compound & system & theory & product bond length r(Al–O) for the newly formed bond [Å] & product bond length r(H–O) for the newly formed bond [Å] \\
\hline
α-cristobalite SiO$_2$(101) with a single-silanol density of 4.9 nm⁻² & reaction O-AlMe2* + iPrOH → O-AlMe(OiPr)* + CH4 (co-reactant's ligand exchange; following O-H* + AlMe3 → O-AlMe2* + CH4; the grafted Al is bonded to one O and one OH of the surface), 1.63 nm² supercell & r2SCAN+rVV10 & 1.73 & 0.97 \\